[PBEsol on HSE06 geometries] 4H-SiC (P63mc), interstitial Mo, 4H polytype, charge +2, spin 1, about Cs symmetry, nucleus: Si with 4 C at 1.88 to 1.89 Å, 3.66 Å from the atom with the most spin, mean of 2 alike (remark: the ground state is unsure): net spin on the atom (in its Voronoi cell) = 0.008 electrons
[HSE06] diamond cubic Si (Fd-3m), Ga on Si's site next to interstitial Cr, charge 0, spin 5/2, about C3v symmetry, nucleus: Ga with 4 Si at 2.33 to 2.47 Å and 1 Cr at 2.51 Å, part of the defect, 2.51 Å from the atom with the most spin: net spin on the atom (in its Voronoi cell) = 0.060 electrons, net s spin on the atom (in its PAW sphere) = -0.006 electrons, net p spin on the atom (in its PAW sphere) = 0.026 electrons, net d spin on the atom (in its PAW sphere) = 0.014 electrons
[PBEsol on HSE06 geometries] HfO2 (Pca21), Si on Hf's site next to interstitial O, charge -1, spin 1/2, about C1 symmetry, nucleus: Hf with 8 O at 2.12 to 2.44 Å, 2.26 Å from the atom with the most spin (remark: this charge is never the stable one; the electron may be partly the host's own): net spin on the atom (in its Voronoi cell) = -0.007 electrons
[HSE06] Ge-I, Fe_Ge, at the measured lattice, charge -2, spin 2, about D2d symmetry, nucleus: Fe with 4 Ge at 2.40 Å, part of the defect and with the most spin: net spin on the atom (in its Voronoi cell) = 3.565 electrons, net s spin on the atom (in its PAW sphere) = 0.030 electrons, net p spin on the atom (in its PAW sphere) = 0.078 electrons, net d spin on the atom (in its PAW sphere) = 3.218 electrons
[r2SCAN on HSE06 geometries] bixbyite In2O3 (Ia-3), Si on In's site next to Zn on In's site, charge +1, spin 1/2, on the In site with 6 O at a mean 2.19 Å and the In site with 6 O at a mean 2.19 Å, about C1 symmetry, nucleus: Si with 4 O at 1.65 to 1.68 Å, part of the defect, 2.63 Å from the atom with the most spin (remark: a lower, rearranged state exists): net spin on the atom (in its Voronoi cell) = -0.009 electrons
[DD-PBE0 on HSE06 geometries] cubic Y2O3 (Ia-3), nearest-neighbor N_O–Hf_Y pair, charge +1, spin 1/2, on the Y site with 6 O at a mean 2.28 Å, about C1 symmetry, nucleus: Y with 5 O at 2.24 to 2.33 Å and 1 N at 2.40 Å, 2.4 Å from the atom with the most spin: net spin on the atom (in its Voronoi cell) = -0.003 electrons
[PBEsol on HSE06 geometries] wurtzite GaN (P63mc), Mn on Ga's site next to interstitial Li, charge +1, spin 2, about C1 symmetry, nucleus: Ga with 4 N at 1.93 to 1.96 Å, 3.01 Å from the atom with the most spin: net spin on the atom (in its Voronoi cell) = 0.012 electrons
[r2SCAN on HSE06 geometries] ZB GaAs, nearest-neighbor V_Ga–Se_As pair, charge 0, spin 1, about Cs symmetry, nucleus: Ga with 4 As at 2.44 to 2.47 Å, 2.44 Å from the atom with the most spin, mean of 2 alike (remark: the ground state is unsure): net spin on the atom (in its Voronoi cell) = 0.011 electrons
[PBEsol on HSE06 geometries] ZrSiO4 (I41/amd), F on O's site next to P on Si's site, charge -1, spin 1/2, about C1 symmetry, nucleus: Si with 4 O at 1.60 to 1.63 Å, 3.65 Å from the atom with the most spin (remark: this charge is never the stable one): net spin on the atom (in its Voronoi cell) = 0.004 electrons
[PBEsol on HSE06 geometries] α-quartz SiO2, nearest-neighbor Li_i–B_Si pair, charge +1, spin 1/2, about C1 symmetry, nucleus: Si with 4 O at 1.59 to 1.67 Å, 1.67 Å from the atom with the most spin: net spin on the atom (in its Voronoi cell) = -0.010 electrons
[HSE06] HfSiO4 (I4_1/amd), nearest-neighbor V_Si–Ti_Hf pair, charge -1, spin 1/2, about C2v symmetry, nucleus: Si with 4 O at 1.62 to 1.64 Å, 3.36 Å from the atom with the most spin, mean of 2 alike: net spin on the atom (in its Voronoi cell) = 0.000 electrons
[DD-PBE0 on HSE06 geometries] zinc-blende GaP (F-43m), vacancy of Ga next to interstitial H, charge -1, spin 1/2, about Cs symmetry, nucleus: P with 4 Ga at 2.36 to 2.38 Å, 3.8 Å from the atom with the most spin: net spin on the atom (in its Voronoi cell) = 0.039 electrons
[HSE06] hexagonal La2O3, Zn_La, charge +1, spin 1, about Cs symmetry, nucleus: La with 7 O at 2.35 to 2.81 Å, 2.76 Å from the atom with the most spin, mean of 2 alike (remark: a lower, rearranged state exists): net spin on the atom (in its Voronoi cell) = -0.005 electrons, net p spin on the atom (in its PAW sphere) = -0.001 electrons, net d spin on the atom (in its PAW sphere) = -0.002 electrons
[r2SCAN on HSE06 geometries] InGaZnO4 (P2/m), Rh_Ga, Ga and Zn ordered in rows, charge -1, spin 1/2, about Cs symmetry, nucleus: Rh with 5 O at 2.07 to 2.25 Å, part of the defect and with the most spin: net spin on the atom (in its Voronoi cell) = 0.790 electrons
[HSE06] tetragonal SrTiO3, Au_Ti, charge 0, spin 1/2, about C1 symmetry, nucleus: Au with 6 O at 1.98 to 2.15 Å, part of the defect and with the most spin (remark: this charge is never the stable one; some of the distortion may be the host's own): net spin on the atom (in its Voronoi cell) = 0.429 electrons, net p spin on the atom (in its PAW sphere) = -0.010 electrons, net d spin on the atom (in its PAW sphere) = 0.428 electrons
[DD-PBE0 on HSE06 geometries] 2H-AlN, nearest-neighbor Ti_Al–Li_Al pair, charge +1, spin 1, about C1 symmetry, nucleus: Al with 4 N at 1.86 to 1.89 Å, 1.89 Å from the atom with the most spin (remark: the ground state is unsure): net spin on the atom (in its Voronoi cell) = -0.002 electrons
[PBEsol on HSE06 geometries] zinc-blende SiGe, Tc_Si, an ordered alloy, charge 0, spin 1/2, about D2d symmetry, nucleus: Ge with 4 Si at 2.40 to 2.41 Å, 6.06 Å from the atom with the most spin, mean of 8 alike (remark: another electronic state than HSE06's; not a gapped ground state in this method): net spin on the atom (in its Voronoi cell) = 0.002 electrons
[PBEsol on HSE06 geometries] rutile GeO2 (P4_2/mnm), Hg_Ge, charge 0, spin 1, about D2h symmetry, nucleus: Hg with 6 O at 2.06 to 2.08 Å, part of the defect and with the most spin: net spin on the atom (in its Voronoi cell) = 0.501 electrons
[PBEsol on HSE06 geometries] alpha-Al2O3 (R-3c), Cl on O's site next to Y on Al's site, charge 0, spin 1/2, about C1 symmetry, nucleus: Al with 6 O at 1.83 to 2.02 Å, 2.89 Å from the atom with the most spin (remark: this charge is never the stable one): net spin on the atom (in its Voronoi cell) = 0.009 electrons
[r2SCAN on HSE06 geometries] C (Fd-3m), Ag on C's site, charge +1, spin 1, about C3v symmetry, nucleus: C with 3 C at 1.48 to 1.51 Å and 1 Ag at 1.89 Å, with the most spin, mean of 3 alike: net spin on the atom (in its Voronoi cell) = 0.392 electrons
[HSE06] rutile SnO2 (P42/mnm), Co on Sn's site, charge -1, spin 2, about D2h symmetry, nucleus: Co with 6 O at 2.01 to 2.04 Å, part of the defect and with the most spin: net spin on the atom (in its Voronoi cell) = 3.249 electrons, net p spin on the atom (in its PAW sphere) = 0.003 electrons, net d spin on the atom (in its PAW sphere) = 3.219 electrons
[HSE06] rock-salt MgO, Zn_Mg, charge +1, spin 1/2, about D2h symmetry, nucleus: Zn with 6 O at 2.02 to 2.13 Å, part of the defect, 2.02 Å from the atom with the most spin: net spin on the atom (in its Voronoi cell) = 0.111 electrons, net s spin on the atom (in its PAW sphere) = -0.019 electrons, net p spin on the atom (in its PAW sphere) = -0.021 electrons, net d spin on the atom (in its PAW sphere) = 0.154 electrons
[PBEsol on HSE06 geometries] monoclinic ZrO2 (P21/c), Mn on Zr's site, charge -1, spin 2, about C1 symmetry, nucleus: Zr with 7 O at 2.06 to 2.31 Å, 3.3 Å from the atom with the most spin: net spin on the atom (in its Voronoi cell) = 0.010 electrons
[PBEsol on HSE06 geometries] HfZrO4 (Pc), nearest-neighbor Y_Hf–Al_Hf pair, polar orthorhombic phase, Hf and Zr in alternate (001) planes, charge -1, spin 1/2, about C1 symmetry, nucleus: Hf with 7 O at 2.06 to 2.22 Å, 3.63 Å from the atom with the most spin (remark: this charge is never the stable one): net spin on the atom (in its Voronoi cell) = 0.000 electrons